First-principles data

Compound; Symmetry; System; Theory; Result
Sc4Sn3Ge; Pmm2; -2% uniaxial strain along [001]; r2SCAN meta-GGA; cell volume per atom 22.4 Å3/atom
Sb4MnSe8; R-3m; -; DFT (PBEsol); net magnetization 0.30 μB/atom
ordered AlSb0.25As0.75; Amm2, #38; -; WC; calculated band-gap energy 0.66 eV
NbW3S5Te3; P3m1, #156; +3% equibiaxial strain in (0001), other strain components zero; TM; density of electronic states g(E) within roughly 0.4 eV on either side of the Fermi level 0.258 states/eV per atom